DFT results

formula; space group; case; method; remark; result
tetragonal Ag₂Sn; I4/mmm; -; r2SCAN+SOC; doubtful: it includes the strain energy of another functional's geometry; ΔEf 0.1 eV per atom
orthorhombic ordered Ta₁.₅Nb₂.₅N₃; Amm2; -; PET-OMat-S (machine-learned potential); -; "Hill-averaged shear modulus GH 118.2 GPa; Young's modulus (Voigt–Reuss–Hill average) 310.2 GPa; frequency of the highest optical mode at Γ in the computed cell 582.3 1/cm; ΔE_mix vs. I4/mmm Nb₄N₃ and I4/mmm Ta₄N₃ -18.59 meV per atom; isotropic Poisson ratio (VRH) 0.312; polycrystalline P-wave velocity 6.375 km s⁻¹"
hexagonal NaGeSb; P6₃mc; (101̄0) surface, t_film = 13.9 Å; DFT-LDA; -; work function Φ 3.7 eV
rhombohedral LaY₃O₆; R3; neutral interstitial Li (Liᵢ), simulation box of 30 atoms; OFR2; -; "net spin magnetisation per cell 1 Bohr magnetons; largest local magnetic moment (spin contribution) 0.178 Bohr magnetons"
monoclinic ordered AlP₀.₈As₀.₂; Cm; (010) surface, t_film = 5.8 Å; hybrid DFT (HSE06); -; calculated direct gap Eg,dir 1.204 eV
monoclinic Hf₇TiZn₂Ge₂C₄; Cm; near configuration; DFT (r2SCAN); -; closest separation of the Ti atom pair 2.915 angstrom
CaVGe3; P63/mmc; (10-10) surface, 15.9 Å film; DFT (PBEsol); -; density of electronic states g(E) within roughly 0.2 eV on either side of the Fermi level 0.367 states/eV per atom
orthorhombic ScHfPt; Pnma; substitutional Fe on the Pt site (Fe_Pt), sublattice concentration 1/8; DFT (r2SCAN); -; "unit cell dimension a 6.628 angstrom; lattice parameter b 4.562 angstrom; c 8.011 angstrom; average distance from the dopant site to its 9 nearest neighbors 2.839 angstrom; relative change in mean atomic volume -1.341 %"
monoclinic Al₄Ga₂PN₅; C2; -; PET-OMAD-S (machine-learned potential); -; ΔEf -0.6 eV per atom
Sn7Ge6Si3; P3m1; Al substituting for Sn (site 5 of 7), 1 in 21; DFT (r2SCAN); -; "unit cell dimension a 4.217 angstrom; c 28.18 angstrom; average distance from the dopant site to its 4 nearest neighbors 2.519 angstrom; relative change in mean atomic volume -1.063 %"
SrIr2In2; I4/mmm; (100) surface, 4.5 Å film; DFT (PBEsol); -; E_surf 1.1 J m⁻²
Cd5S2SeTe2; Cm; -; MACE-MPA-0 (machine-learned potential); -; lowest q = 0 optical phonon frequency ν_opt (minus sign if imaginary) 35.41 1/cm
rhombohedral CdCrF₆; R3̄; -; PBE0; doubtful; calculated largest Eg near the Fermi energy 3.855 eV
monoclinic ScCr₅; C2/m; -; DFT (PBEsol); -; ΔEf 0.2 eV per atom
tetragonal KTlSe₂; I4/mcm; substitutional Hg on the Tl site (Hg_Tl), sublattice concentration 1/8; DFT (r2SCAN); -; "unit cell dimension a 8.093 angstrom; c 7.184 angstrom; average distance from the dopant site to its 4 nearest neighbors 2.706 angstrom; relative change in mean atomic volume -0.544 %"
orthorhombic MoInO₄; Cmmm; (010) surface, t_film = 6.8 Å; vdW-DF-C09; -; magnetic moment per atom 0.1 μB per atom